According to PBE, NbWCO (P3m1, no. 156) has a volume of 12.9 Å³/atom.